Formula; Case; Functional; Result
AsNbSe4; two-dimensional crystal; PBEsol; mean in-plane Young's modulus of the sheet 49.54 N/m
Sn2SSe; two-dimensional crystal; PBE; mean in-plane Young's modulus of the sheet 29.04 N/m
WSSe; sheet; PBEsol; mean in-plane Young's modulus of the sheet 137.2 N/m
GeSe; two-dimensional crystal; PBE; mean in-plane Young's modulus of the sheet 34.74 N/m
GeBi2SeTe3; sheet; r2SCAN+rVV10; mean in-plane Young's modulus of the sheet 76.47 N/m
TiSSe; two-dimensional crystal; GFN1-xTB (tight binding); mean in-plane Young's modulus of the sheet 41.92 N/m
Hf2N2ClBr; two-dimensional crystal; PBE; mean in-plane Young's modulus of the sheet 127.3 N/m
GaSe; two-dimensional crystal; r²SCAN; mean in-plane Young's modulus of the sheet 77.34 N/m
BiSbS3; two-dimensional crystal; PBE; mean in-plane Young's modulus of the sheet 69.73 N/m
WMoSTe3; two-dimensional crystal; PET-OMAD-S (machine-learned potential); mean in-plane Young's modulus of the sheet 94.18 N/m
Ga2SeS; two-dimensional crystal; PBEsol; mean in-plane Young's modulus of the sheet 77.00 N/m
HfSSe; two-dimensional crystal; r²SCAN; mean in-plane Young's modulus of the sheet 79.45 N/m
Cs2Se; two-dimensional crystal; PBEsol; mean in-plane Young's modulus of the sheet 8.04 N/m
SnSb2Te4; sheet; PET-OMat-S (machine-learned potential); mean in-plane Young's modulus of the sheet 56.94 N/m
MoSeTe; two-dimensional crystal; SevenNet-l3i5 (machine-learned potential); mean in-plane Young's modulus of the sheet 51.74 N/m
GeSSe; sheet; PBE; mean in-plane Young's modulus of the sheet 63.48 N/m
TlGaSSe; two-dimensional crystal; CHGNet 0.3.0 (machine-learned potential); mean in-plane Young's modulus of the sheet 31.60 N/m
PbI2; two-dimensional crystal; PET-OMat-S (machine-learned potential); mean in-plane Young's modulus of the sheet 13.15 N/m
ScSnSbS4; sheet; LDA; mean in-plane Young's modulus of the sheet 101.9 N/m
ZrSnTe4; two-dimensional crystal; PET-OMat-S (machine-learned potential); mean in-plane Young's modulus of the sheet 27.63 N/m
Zr2N2ClBr; two-dimensional crystal; PBE; mean in-plane Young's modulus of the sheet 123.1 N/m
Sb2Se2Te; sheet; PET-OMat-S (machine-learned potential); mean in-plane Young's modulus of the sheet 45.75 N/m
InGaSe2; two-dimensional crystal; PBE; mean in-plane Young's modulus of the sheet 54.38 N/m
TiSeTe; two-dimensional crystal; PET-MAD-S 1.6 (machine-learned potential); mean in-plane Young's modulus of the sheet 34.54 N/m
P; two-dimensional crystal; SevenNet-l3i5 (machine-learned potential); "mean in-plane Young's modulus of the sheet 40.48 N/m; highest zone-centre vibration of the computed cell 431.1 cm⁻¹"
GaS; sheet; PET-OMat-S (machine-learned potential); mean in-plane Young's modulus of the sheet 68.92 N/m
HfS2; two-dimensional crystal; PW91; mean in-plane Young's modulus of the sheet 77.86 N/m
AlN; two-dimensional crystal; PBE; mean in-plane Young's modulus of the sheet 114.1 N/m
InGaS2; two-dimensional crystal; LDA; mean in-plane Young's modulus of the sheet 68.59 N/m
Zn2PBr; sheet; PBEsol+D3(BJ); mean in-plane Young's modulus of the sheet 57.84 N/m
Si; two-dimensional crystal; r²SCAN; mean in-plane Young's modulus of the sheet 77.08 N/m
GeS; two-dimensional crystal; MACE-MPA-0 (machine-learned potential); mean in-plane Young's modulus of the sheet 23.00 N/m